Calculated properties

Crystal	Symmetry	Case	Method	Result
Zn2Hg2CdSe5	I-4m2	-2% biaxial strain in the (001) plane	vdW-DF-cx	volume per atom 25.9 A^3/atom
Ir5Ta	Cmmm	+0.75% biaxial strain in the (001) plane	r2SCAN+rVV10+SOC	calculated band gap Eg 0.00 eV